## Cu at the Σ9 (221)[1-10] symmetric tilt grain boundary in fcc Al, substituting for Al 2.5 Å from the boundary plane, one solute atom per 0.96 nm²
r2SCAN results
remark: this method missed its lab check
segregation energy from substitutional solution in bulk aluminum (negative when the solute is bound): 0.01 eV